DFT results

Calculations on orthorhombic YAu₂In₂ (Pmmn) with r²SCAN yield an E_form of -0.6 eV atom⁻¹.

With r²SCAN, we obtain for SrMgF4 (I41/a) an absolute value of the nuclear quadrupole coupling constant of magnesium of 4.66 MHz, a highest Mg NQR frequency of 1.40 MHz, a principal EFG component Vzz at the F site of 2.72 ×10²¹ V/m² and a quadrupole asymmetry parameter for fluorine of 0.32.

With r²SCAN, we obtain for tetragonal RbMnRhAs₂ (I4̄m2) a net spin moment of 0.0 μ_B/atom.

Calculations on KCd2IO6 (R3) with r²SCAN yield a mn* parallel to the (001) plane of 0.34 m₀ and a me*[001] of 0.36 m₀.

Calculations on tetragonal CaCo₂Ga₂B (P4/mmm) with r²SCAN yield a 2p orbital population per B atom (occupied states) of 2.6 and a centre of gravity of the occupied B 2p states with respect to the Fermi energy of -3.58 eV.

Calculations on C6H8CuN10O2 (P21/c) with r2SCAN+rVV10 yield a me* (5° from [001]) of 11 m₀, a conduction-band effective mass along b of 12 m₀ and a mn* at 5° to the bc-plane normal of 30 m₀.

With r²SCAN, we obtain for hexagonal Ca₃NiIn₃Ge₂ (P6̄2m) a principal EFG component Vzz at the Ca site of -0.92 ×10²¹ V/m², a quadrupole asymmetry parameter for calcium of 0.01, an absolute value of the nuclear quadrupole coupling constant of calcium of 0.905 MHz, a highest Ca NQR frequency of 0.194 MHz, a principal EFG component Vzz at the Ni site of 4.91 ×10²¹ V/m² and a quadrupole asymmetry parameter for nickel of 0.00.

With r2SCAN+rVV10, we obtain for tetragonal Ba₂MgPd₄Bi₃ (P4̄m2) a bare Drude plasma energy of 3.62 eV, a minimum principal-axis bare plasma energy ħω_p,min of 2.28 eV, a first (lowest) plasmon energy of 10.84 eV, a −ε1/ε2 at 633 nm of 0.41, a solar absorptance of an opaque sample of 46 % and a T_lum (film thickness 10 nm) of 45 %.